KYb<sub>2</sub>F<sub>7</sub> [Cmmm, #65] by r2SCAN shifted to the HSE06 gap -> onset of direct absorption at 1 per μm 6.59 eV, calculated onset above band gap 0.08 eV, onset of direct absorption at 10 per μm 6.63 eV, direct absorption at 589 nm 0.00 per μm, efficiency of an ideal solar cell 0.5 μm thick by direct absorption 0.0 %
Ag<sub>2</sub>Au [Immm, #71] by DFT-r2SCAN -> unscreened plasma energy of free electrons 8.32 eV, least unscreened plasma energy over polarisations 7.99 eV, plasmonic quality −ε1/ε2 at 633 nm 6.5, sunlight absorbed by an opaque piece 14 %, daylight through a 10 nm film 60 %, width of hyperbolic range 0.00 eV
Zr9Pt11 [I4/m] by DFT-r2SCAN -> mean Bader charge (Zr) 1.82 e, mean Bader charge (Pt) -1.49 e
Rb<sub>2</sub>Nb<sub>3</sub>O<sub>5</sub>Cl<sub>7</sub> [C2/c, #15] by DFT-r2SCAN -> distance to the next valence band 0.00 eV
CoNi<sub>6</sub>Zn [P4/mmm, #123] by DFT-r2SCAN -> bulk modulus 204 GPa
LiLaCd2O4 [Cmcm] by DFT-r2SCAN -> energy of formation -2.11 eV/atom
ordered inverse spinel magnesium gallate [P4<sub>1</sub>22, #91] by GW (G0W0 from r2SCAN) -> calculated band gap 5.67 eV
Sr2Al3Ge [R-3m] by DFT-r2SCAN -> reflectance (450 nm) 55 %, reflectance (550 nm) 59 %, reflectance (633 nm) 65 %, reflectance (650 nm) 66 %
Yb6NpO12 [R-3] by DFT-r2SCAN -> sizes of spin moments (with spin-orbit coupling, Yb) 0.84 μB, sizes of spin moments (with spin-orbit coupling, Np) 0.93 μB, net spin moment (with spin-orbit coupling) 4.57 μB per formula unit
ZrRuAl2 [P4/mmm] by DFT-r2SCAN -> quadrupole coupling size (Ru) 29.7 MHz, highest NQR line (Ru) 8.91 MHz, field gradient Vzz (Al) -1.01 ×10²¹ V/m², field gradient's asymmetry (Al) 0.00, quadrupole coupling size (Al) 3.60 MHz, highest NQR line (Al) 1.08 MHz
V<sub>4</sub>Ge<sub>2</sub>CN [P-3m1, #164] by DFT-r2SCAN -> field gradient Vzz (N) 0.11 ×10²¹ V/m², field gradient's asymmetry (N) 0.00, quadrupole coupling size (N) 0.055 MHz, highest NQR line (N) 0.041 MHz
ScHf<sub>3</sub> [Pmm2, #25] by DFT-r2SCAN -> reflectance (450 nm) 53 %, reflectance (550 nm) 56 %, reflectance (633 nm) 49 %, reflectance (650 nm) 48 %
YCoSn3 [I4mm] by DFT-r2SCAN -> states at the Fermi level per eV per atom of its element (Y 4d) 0.31, states at the Fermi level per eV per atom of its element (Co 3d) 0.54, states at the Fermi level per eV per atom of its element (Sn 5s) 0.049, states at the Fermi level per eV per atom of its element (Sn 5p) 0.19
pyrite-type CdS<sub>2</sub> [Pa-3, #205] by DFT-r2SCAN -> mean Bader basin volume (Cd) 16.9 Å³, mean Bader basin volume (S) 23.5 Å³
byströmite (magnesium antimonate) by DFT-r2SCAN -> gap slope with pressure 53.0 meV/GPa, calculated gap slope with log volume -9.81 eV, calculated least direct gap slope with log volume -9.81 eV, hydrostatic bulk modulus 185 GPa
Gd<sub>2</sub>Tl [P6<sub>3</sub>/mmc, #194] by DFT-r2SCAN -> interband ε2 (3 eV) 11, interband ε2 (5 eV) 7.5